Computed values

formula  symmetry  theory  volume [Å³/atom]
Ba2HfO6Pb  P4/mmm  PBEsol  14.9